crystal & space group & system & method & remark & result & measured \\
\hline
K2TlCl3 & Immm & - & r²SCAN & - & mean atomic volume 31.9 Å3/atom & - \\
InAl5PAs5 & No. 25 & at 8 GPa & PET-OMAD-S (machine-learned potential) & - & mean atomic volume 21.2 Å3/atom & - \\
Fe2Co3 & I4/mmm & - & HSE & - & computed Eg 0.00 eV & - \\
TiN & R3m & - & r²SCAN & doubtful & electrical resistivity at 300 K 49.7 uOhm cm & TiN (rock-salt, Fm-3m): resistivity 25 μΩ cm \\
ordered In0.25Ga0.5Al0.25P & No. 121 & - & HSE & - & computed Eg 2.30 eV & - \\
Cu2SnS3 & No. 44 & at 6 GPa & HSE & doubtful & computed Eg 0.75 eV & - \\
Cs2MnF2Cl4 & No. 139 & - & r²SCAN & - & formation enthalpy -2.18 eV/atom & - \\
Sc2AlHg & No. 225 & - & HSE & - & bulk modulus B 83 GPa & - \\
KGaO2 & No. 194 & - & MACE-MPA-0 (machine-learned potential) & - & lowest optical phonon frequency at Γ (imaginary shown as negative) 63.03 cm⁻¹ & - \\
In2Al5As4P3 & No. 160 & - & PET-OMat-S (machine-learned potential) & - & bulk modulus B 66 GPa & - \\
Hf3ZrN2S2 & P3m1 & - & r²SCAN & - & electrical resistivity at 300 K 33.4 uOhm cm & - \\
Ge3Si6C & Cm & - & GFN1-xTB (tight binding) & doubtful: the gap is so narrow that the bands may be inverted & CBM effective mass 0.44 mₑ & - \\